crystal, symmetry, functional, bulk modulus [GPa]
BaCdAsF, P4/nmm, r2SCAN+rVV10, 53